First-principles data

* Co(CO)₂ on Al/Co-terminated CoAl(110) with 5.5 preadsorbed AlCl per nm², cell cross-section 0.91 nm^2: rev-vdW-DF2 (remark: this method missed its lab check on clean surfaces; the layer rearranges into a higher form than its reference, and a lower one may exist; a ligand is bound by another atom than usual) change in E_ads with respect to the pristine surface (positive = less strongly bound) -0.25 eV
* solid Ba(C11H14F6NO3)2 (C11H14F6NO3 has SMILES CCOCCOCCN=C(C=C([O-])C(F)(F)F)C(F)(F)F), crystallizing as discrete molecules in P21, with Z = 4 for the primitive cell: PBE0-D4//rev-vdW-DF2 (remark: the same calculation in rev-vdW-DF2 missed its lab check on differences between like compounds) static sublimation energy without vibrational contributions 153.7 kJ mol⁻¹, latent heat of sublimation at 298 K, estimated by subtracting 2RT from the static energy 148.8 kJ mol⁻¹, DFT-D4 dispersion term in the electronic sublimation energy 161.9 kJ mol⁻¹
* 2H-AlN, silver on the aluminum site (AgAl), charge +1, spin 3/2, about C3v symmetry, nucleus: N with 4 Al at 1.88 to 1.89 Å, 4.78 Å from the atom with the most spin, mean of 3 alike: HSE06 ¹⁴N Fermi contact hyperfine constant 0.73 MHz, nitrogen-14 anisotropic hyperfine parameter (A∥ − a)/2 0.51 MHz, CQ(¹⁴N) -0.05 MHz, atomic spin population (Voronoi partitioning) 0.025 electrons, PAW-sphere s spin population of the atom 0.001 electrons, atomic p spin population ρp (PAW sphere) 0.018 electrons
* [Rh(NH₃)(H₂O)₅]3+ = [Rh(NH₃)(OH)(H₂O)₄]2+ + H+ (aqueous): DLPNO-CCSD(T)/CBS//B3LYP-D4 plus ωB97M-V/SMD solvation with no outer waters and a literature proton hydration energy (remark: the same calculation in ωB97M-V/SMD missed its lab check; the method's mean absolute error on like measurements is 4.4 log units) negative base-10 logarithm of the acid dissociation constant at 25 °C -4.7
* V_O + H near the Al₂O₃/Ge(001) interface, located 0.4 Å into the amorphous Al₂O₃ film from interface 1, the upper (001) germanium surface: HSE06 (remark: one site in one model; includes a wider rearrangement of the stack; its rebonding leaves an atom further out short of a bond; not checked against measurements) energy released on binding a free H atom, with the defect in charge state 0 both before and after 2.33 eV, binding energy relative to an isolated H atom with the Fermi level at the Ge conduction band minimum (positive = bound) 2.91 eV
* bare (001) surface of C54-TiSi₂, surface Ti atom (bonded to 8 Si, and to Cl and Mo of the adsorbate; level with the adsorbate-free surface's top heavy atom; one of 2 alike) beside reacted MoCl5 (split into Cl3Mo (on Si and Ti) and 2 × Cl (on Ti)), surface coverage 0.64 nm⁻²: r²SCAN+rVV10 (remark: the thin slab distorts; the surface is metastable, as it has a lower form; may be in another magnetic state; other products may be lower) minimum bond distance r_min(Ti–Si) 2.57 angstrom, max. Ti-Si bond distance 2.87 angstrom, length of the Ti-Cl bond to the adsorbed species 2.36 angstrom, length of the Ti-Mo bond to the adsorbed species 3.04 angstrom
* tantalum nitride Ta₂N (P3̄1m, No. 162), beryllium on the tantalum site (BeTa): r2SCAN q_Bader(Be) 1.02 e, Be site moment, m(Be) 0 μB, defect relaxation volume -3.1 Å³, closest Be-N contact 1.77 angstrom
* adlayer of RuCp on Al/Ru-terminated RuAl(110), cell cross-section 1.01 nm^2: optB88-vdW//rev-vdW-DF2 (remark: not checked against measurements; a forced packing, past saturation) integral formation energy per adsorbate at 4.9 nm⁻², Ru(s)/CH₄(g)/H₂(g) references 5.96 eV